Calculated properties

compound, symmetry, functional, remark, result
scandium nickel ruthenium silicide (ScNiRuSi2), "I-4m2, no. 119", DFT-r2SCAN, -, distance between the nearest nickel and silicon atoms 2.31 angstrom; distance between the nearest ruthenium and silicon atoms 2.31 angstrom; distance between the nearest scandium and silicon atoms 2.97 angstrom
6H-perovskite Ba3FeIr2O9, -, r2SCAN+U, -, magnetization M 0.53 μB/atom
praseodymium cobalt boride (PrCo12B6), "R-3m, no. 166", DFT-r2SCAN, -, distance between the nearest cobalt and boron atoms 2.02 angstrom; distance between the nearest praseodymium and boron atoms 3.04 angstrom
barium lanthanum aluminum telluride (BaLaAlTe4), "P2_1/m, no. 11", r2SCAN+rVV10, -, formation energy from the elements -1.47 eV atom⁻¹
intermetallic BaBi2, "C2/m, no. 12", r2SCAN+rVV10, -, imaginary part of the interband dielectric function at 3 eV 10; imaginary part of the interband dielectric function at 5 eV 6.1
actinium neptunium plutonium nitride (Ac2NpPuN6), "P2_1/c, no. 14", DFT-r2SCAN, -, distance between the nearest plutonium and nitrogen atoms 1.95 angstrom; distance between the nearest neptunium and nitrogen atoms 2.01 angstrom; distance between the nearest actinium and nitrogen atoms 2.63 angstrom
calcium aluminum antimonide (Ca5Al2Sb6), "Pbam, no. 55", r2SCAN+rVV10, -, volume per atom 28.9 A^3/atom
Ca5Bi3O12, P-62m, DFT-r2SCAN, -, visible light transmission (VLT) through a 10 nm film 96 %; hyperbolic bandwidth 0.27 eV; absorptive part ε2 of the interband dielectric function averaged from 800 to 2500 nm 0.12
GaSbO3, "Cc, no. 9", DFT-r2SCAN, -, volume per atom 14.8 A^3/atom
Ba4AsNI2, "P2/m, no. 10", r2SCAN+rVV10 shifted to the HSE06 gap, -, calculated offset of the absorption onset above the band gap 0.16 eV; photon energy at which the direct absorption coefficient reaches 10 μm⁻¹ 2.56 eV; α at 589 nm (direct transitions only) 3.3 per μm; limiting efficiency of a 0.5-micrometre-thick solar cell based on the direct absorption spectrum 25.1 %
C16H19NO3S, P21, r2SCAN+rVV10, -, distance between the nearest carbon and hydrogen atoms 1.08 angstrom; distance between the nearest carbon and oxygen atoms 1.23 angstrom; nearest-neighbour spacing d(C–C) 1.35 angstrom; distance between the nearest oxygen and sulfur atoms 1.44 angstrom; distance between the nearest carbon and nitrogen atoms 1.47 angstrom
intermetallic ScAgGa, "P6_3/mmc, no. 194", DFT-r2SCAN, -, principal component of the electric field gradient at the gallium site 10.9 ×10²¹ V/m²; ηQ(Ga) 0.00; magnitude of the Ga quadrupole coupling constant 45.3 MHz; highest-frequency Ga NQR line 22.6 MHz
TiMoRh6, P4/mmm, DFT-r2SCAN, -, 400–700 nm absorption cross section per volume of a sphere in water in the small-particle limit 5.7 μm²/μm³; 700–1350 nm absorption cross section per volume of a sphere in water in the small-particle limit 2.1 μm²/μm³
Sc2MoMn3, C2/m, DFT-r2SCAN, -, C44 53.0 GPa; C55 44.6 GPa; C66 44.2 GPa; C15 -5.6 GPa; C25 -0.1 GPa; C35 8.1 GPa
Cs2AlBS4, "Fddd, no. 70", r2SCAN+rVV10, -, principal component of the electric field gradient at the cesium site 9.27 ×10²¹ V/m²; ηQ(Cs) 0.54; magnitude of the Cs quadrupole coupling constant 0.769 MHz; highest-frequency Cs NQR line 0.160 MHz; principal component of the electric field gradient at the aluminum site -1.03 ×10²¹ V/m²; ηQ(Al) 0.00
cesium thallium bromide (CsTl3Br6), "P2_1/c, no. 14", r2SCAN+rVV10, -, formation energy from the elements -1.02 eV atom⁻¹
Ba11P10, I4/mmm, r2SCAN+rVV10, -, occupation n_5p per Ba atom 6.0; DOS-weighted average of E − EF over occupied Ba 5p states -13.74 eV; occupation n_3p per P atom 4.5; DOS-weighted average of E − EF over occupied P 3p states -2.13 eV
intermetallic Ca2Ni15Cu2, "R-3m, no. 166", DFT-r2SCAN, -, Ca 3d partial density of states at the Fermi level per eV per Ca atom 0.12; Ni 3d partial density of states at the Fermi level per eV per Ni atom 1.06; Cu 3d partial density of states at the Fermi level per eV per Cu atom 0.18
Cs2NdNpO6, Fm-3m, DFT-HSE06, 4f levels left out, calculated energy gap 3.03 eV
Np2H2TeS, "P-3m1, no. 164", r2SCAN shifted to the HSE06 gap, -, static refractive index n(0) 2.96; ε_inf 8.78; RI at 589 nm 2.98; long-wavelength Δn 0.022; birefringence at a wavelength of 589 nm 0.763; photon energy at which the direct absorption coefficient reaches 1 μm⁻¹ 1.62 eV
Y3RhIr2ZnIn2, "Amm2, no. 38", DFT-r2SCAN, -, C11 139 GPa; C12 94.4 GPa; C13 99.5 GPa; C22 164 GPa; C23 93.1 GPa; C33 156 GPa
intermetallic Ba12MgAg6, "Im-3, no. 204", DFT-r2SCAN, -, magnetization M 0.11 μB/atom
Mg5Au4Zn4, I4/m, DFT-r2SCAN, -, imaginary part of the interband dielectric function at 0.5 eV 152; imaginary part of the interband dielectric function at 0.75 eV 88; imaginary part of the interband dielectric function at 1 eV 65; imaginary part of the interband dielectric function at 1.25 eV 44; imaginary part of the interband dielectric function at 1.5 eV 26; imaginary part of the interband dielectric function at 2 eV 18
intermetallic CaCu8Sn3, "P3m1, no. 156", DFT-r2SCAN, -, occupation n_3d per Cu atom 9.8; DOS-weighted average of E − EF over occupied Cu 3d states -3.25 eV; occupation n_5s per Sn atom 1.6; DOS-weighted average of E − EF over occupied Sn 5s states -7.31 eV; occupation n_5p per Sn atom 3.1; DOS-weighted average of E − EF over occupied Sn 5p states -3.85 eV